crystal & symmetry & functional & result \\
\hline
PtPb & P63/mmc & DFT (r2SCAN) & bare Drude plasma energy 6.82 eV; lowest unscreened intraband plasma energy over electric-field directions 5.38 eV; energy of the lowest plasmon mode 12.60 eV; quasi-static Q_LSPR (−ε_1/ε_2) at 633 nm 0.77; absorptance averaged over the solar spectrum in the opaque limit 32 %; daylight transmittance of a 10 nm film 27 % \\
Nb₂W₂Mo₃ & No. 12 & DFT (r2SCAN) & bare Drude plasma energy 6.91 eV; lowest unscreened intraband plasma energy over electric-field directions 6.59 eV; energy of the lowest plasmon mode 10.94 eV; quasi-static Q_LSPR (−ε_1/ε_2) at 633 nm 0.10; absorptance averaged over the solar spectrum in the opaque limit 34 %; daylight transmittance of a 10 nm film 17 % \\
Ca₂Pt₅Ag₅ & No. 47 & DFT (r2SCAN) & bare Drude plasma energy 4.53 eV; lowest unscreened intraband plasma energy over electric-field directions 4.12 eV; quasi-static Q_LSPR (−ε_1/ε_2) at 633 nm 0.27; absorptance averaged over the solar spectrum in the opaque limit 40 %; daylight transmittance of a 10 nm film 24 %; width of the photon-energy range with hyperbolic dispersion 0.00 eV \\
ScZnSn & No. 194 & DFT (r2SCAN) & bare Drude plasma energy 4.09 eV; lowest unscreened intraband plasma energy over electric-field directions 3.63 eV; energy of the lowest plasmon mode 14.22 eV; quasi-static Q_LSPR (−ε_1/ε_2) at 633 nm 0.04; absorptance averaged over the solar spectrum in the opaque limit 43 %; daylight transmittance of a 10 nm film 25 % \\
Y₃PtGe₃ & No. 12 & DFT (r2SCAN) & bare Drude plasma energy 2.57 eV; lowest unscreened intraband plasma energy over electric-field directions 2.20 eV; energy of the lowest plasmon mode 15.20 eV; absorptance averaged over the solar spectrum in the opaque limit 51 %; daylight transmittance of a 10 nm film 31 %; width of the photon-energy range with hyperbolic dispersion 0.00 eV \\
BiRh₂Se₂ & No. 11 & DFT (r2SCAN) & bare Drude plasma energy 3.03 eV; lowest unscreened intraband plasma energy over electric-field directions 2.07 eV; energy of the lowest plasmon mode 18.97 eV; absorptance averaged over the solar spectrum in the opaque limit 47 %; daylight transmittance of a 10 nm film 25 %; width of the photon-energy range with hyperbolic dispersion 0.00 eV \\
Ca₂MgPd₄Ge₃ & No. 115 & DFT (r2SCAN) & bare Drude plasma energy 4.77 eV; lowest unscreened intraband plasma energy over electric-field directions 4.00 eV; energy of the lowest plasmon mode 12.76 eV; quasi-static Q_LSPR (−ε_1/ε_2) at 633 nm 0.89; absorptance averaged over the solar spectrum in the opaque limit 33 %; daylight transmittance of a 10 nm film 45 % \\
Ag₂Au₉Ge & No. 123 & DFT (r2SCAN) & bare Drude plasma energy 5.78 eV; lowest unscreened intraband plasma energy over electric-field directions 5.53 eV; quasi-static Q_LSPR (−ε_1/ε_2) at 633 nm 1.2; absorptance averaged over the solar spectrum in the opaque limit 25 %; daylight transmittance of a 10 nm film 37 %; width of the photon-energy range with hyperbolic dispersion 0.00 eV \\
CaAu₄Si & No. 63 & DFT (r2SCAN) & bare Drude plasma energy 4.71 eV; lowest unscreened intraband plasma energy over electric-field directions 3.54 eV; energy of the lowest plasmon mode 12.12 eV; quasi-static Q_LSPR (−ε_1/ε_2) at 633 nm 0.83; absorptance averaged over the solar spectrum in the opaque limit 31 %; daylight transmittance of a 10 nm film 32 % \\
Ti₃Rh₂In₃ & No. 189 & DFT (r2SCAN) & bare Drude plasma energy 2.48 eV; lowest unscreened intraband plasma energy over electric-field directions 1.81 eV; energy of the lowest plasmon mode 13.41 eV; absorptance averaged over the solar spectrum in the opaque limit 41 %; daylight transmittance of a 10 nm film 21 %; width of the photon-energy range with hyperbolic dispersion 0.00 eV \\
AgZnIn & No. 129 & DFT (r2SCAN) & bare Drude plasma energy 7.28 eV; lowest unscreened intraband plasma energy over electric-field directions 5.20 eV; energy of the lowest plasmon mode 10.07 eV; quasi-static Q_LSPR (−ε_1/ε_2) at 633 nm 1.1; absorptance averaged over the solar spectrum in the opaque limit 20 %; daylight transmittance of a 10 nm film 13 % \\
Sr3Au3Zn8 & Immm & DFT (r2SCAN) & bare Drude plasma energy 4.66 eV; lowest unscreened intraband plasma energy over electric-field directions 4.26 eV; energy of the lowest plasmon mode 10.22 eV; quasi-static Q_LSPR (−ε_1/ε_2) at 633 nm 0.74; absorptance averaged over the solar spectrum in the opaque limit 29 %; daylight transmittance of a 10 nm film 29 % \\
CaCo₂BP & No. 107 & DFT (r2SCAN) & bare Drude plasma energy 3.44 eV; lowest unscreened intraband plasma energy over electric-field directions 3.17 eV; energy of the lowest plasmon mode 7.28 eV; absorptance averaged over the solar spectrum in the opaque limit 50 %; daylight transmittance of a 10 nm film 28 %; width of the photon-energy range with hyperbolic dispersion 0.00 eV \\
HfZrPd₃ & No. 12 & DFT (r2SCAN) & bare Drude plasma energy 3.64 eV; lowest unscreened intraband plasma energy over electric-field directions 2.85 eV; energy of the lowest plasmon mode 11.56 eV; absorptance averaged over the solar spectrum in the opaque limit 48 %; daylight transmittance of a 10 nm film 36 %; width of the photon-energy range with hyperbolic dispersion 0.00 eV \\
La5In2Ga & Pbam & DFT (r2SCAN) & bare Drude plasma energy 1.90 eV; lowest unscreened intraband plasma energy over electric-field directions 1.50 eV; energy of the lowest plasmon mode 11.58 eV; quasi-static Q_LSPR (−ε_1/ε_2) at 633 nm 0.18; absorptance averaged over the solar spectrum in the opaque limit 40 %; daylight transmittance of a 10 nm film 22 % \\
Sc3CuGa5 & P-62m & DFT (r2SCAN) & bare Drude plasma energy 3.41 eV; lowest unscreened intraband plasma energy over electric-field directions 2.96 eV; energy of the lowest plasmon mode 14.74 eV; absorptance averaged over the solar spectrum in the opaque limit 45 %; daylight transmittance of a 10 nm film 21 %; width of the photon-energy range with hyperbolic dispersion 0.00 eV \\
Sr2Sc2Sb2S & I4/mmm & r2SCAN+rVV10 & bare Drude plasma energy 2.30 eV; lowest unscreened intraband plasma energy over electric-field directions 1.38 eV; energy of the lowest plasmon mode 13.37 eV; absorptance averaged over the solar spectrum in the opaque limit 65 %; daylight transmittance of a 10 nm film 44 %; width of the photon-energy range with hyperbolic dispersion 0.00 eV \\
Mg₂Au₈Ga & No. 71 & DFT (r2SCAN) & bare Drude plasma energy 6.56 eV; lowest unscreened intraband plasma energy over electric-field directions 5.44 eV; quasi-static Q_LSPR (−ε_1/ε_2) at 633 nm 1.1; absorptance averaged over the solar spectrum in the opaque limit 24 %; daylight transmittance of a 10 nm film 28 %; width of the photon-energy range with hyperbolic dispersion 0.00 eV \\
BaAgAu₂Si & No. 123 & DFT (r2SCAN) & bare Drude plasma energy 5.85 eV; lowest unscreened intraband plasma energy over electric-field directions 3.63 eV; energy of the lowest plasmon mode 10.74 eV; quasi-static Q_LSPR (−ε_1/ε_2) at 633 nm 0.06; absorptance averaged over the solar spectrum in the opaque limit 44 %; daylight transmittance of a 10 nm film 40 % \\
SrHg₂Sn₂ & No. 12 & DFT (r2SCAN) & bare Drude plasma energy 2.95 eV; lowest unscreened intraband plasma energy over electric-field directions 2.55 eV; energy of the lowest plasmon mode 10.83 eV; quasi-static Q_LSPR (−ε_1/ε_2) at 633 nm 0.14; absorptance averaged over the solar spectrum in the opaque limit 40 %; daylight transmittance of a 10 nm film 17 % \\
Sc₂GaAlC & No. 123 & DFT (r2SCAN) & bare Drude plasma energy 2.28 eV; energy of the lowest plasmon mode 14.77 eV; absorptance averaged over the solar spectrum in the opaque limit 46 %; daylight transmittance of a 10 nm film 24 %; width of the photon-energy range with hyperbolic dispersion 0.00 eV; mean imaginary dielectric constant ε₂ due to interband transitions at wavelengths of 800 to 2500 nm 33 \\
LiMgGa₄ & No. 187 & DFT (r2SCAN) & bare Drude plasma energy 5.32 eV; lowest unscreened intraband plasma energy over electric-field directions 5.25 eV; energy of the lowest plasmon mode 13.76 eV; absorptance averaged over the solar spectrum in the opaque limit 42 %; daylight transmittance of a 10 nm film 9 %; width of the photon-energy range with hyperbolic dispersion 0.00 eV \\
Mg₂Ag₄Ga₅ & No. 71 & DFT (r2SCAN) & bare Drude plasma energy 5.86 eV; lowest unscreened intraband plasma energy over electric-field directions 5.30 eV; energy of the lowest plasmon mode 11.91 eV; quasi-static Q_LSPR (−ε_1/ε_2) at 633 nm 0.61; absorptance averaged over the solar spectrum in the opaque limit 25 %; daylight transmittance of a 10 nm film 14 % \\
YHf₂Ga₂ & No. 127 & DFT (r2SCAN) & bare Drude plasma energy 4.16 eV; lowest unscreened intraband plasma energy over electric-field directions 3.14 eV; energy of the lowest plasmon mode 14.74 eV; quasi-static Q_LSPR (−ε_1/ε_2) at 633 nm 0.04; absorptance averaged over the solar spectrum in the opaque limit 45 %; daylight transmittance of a 10 nm film 38 % \\